Calculated properties

With ωB97X-D3(BJ), we obtain for gaseous Zr(NHtBu)(OMe)3⁻ (doublet, anion of: (tert-butylamido)trimethoxozirconium) (remark: the ion is at best metastable) a maximum bond angle θ(O-Zr-O) of 159 deg.